{"compound": "VB2O4", "space_group": "P2_1, #4", "system": "double counting: following, bands: pbesol, kelvin: 600", "method": "PBEsol+DMFT at 600 K", "magnetic-ion contribution to the states at the poorer edge of the DMFT gap (0 if there is no gap or a wide band sets it) [%]": 90}
{"compound": "Mg6Sc7Ti5S24", "space_group": "P-3m1, #164", "system": "double counting: fixed, bands: r2scan, kelvin: 600", "method": "r2SCAN+DMFT at 600 K with a fixed double counting", "magnetic-ion contribution to the states at the poorer edge of the DMFT gap (0 if there is no gap or a wide band sets it) [%]": 0.00}
{"compound": "MnFeAs", "space_group": "P-62m, #189", "system": "double counting: fixed, bands: r2scan, kelvin: 600", "method": "r2SCAN+DMFT at 600 K with a fixed double counting", "magnetic-ion contribution to the states at the poorer edge of the DMFT gap (0 if there is no gap or a wide band sets it) [%]": 0.00, "DMFT lasting moment m averaged over the Mn sites [μB]": 3.40}
{"compound": "CoRu3", "space_group": "P-6m2, #187", "system": "double counting: fixed, bands: pbesol, kelvin: 600", "method": "PBEsol+DMFT at 600 K with a fixed double counting", "magnetic-ion contribution to the states at the poorer edge of the DMFT gap (0 if there is no gap or a wide band sets it) [%]": 0.00}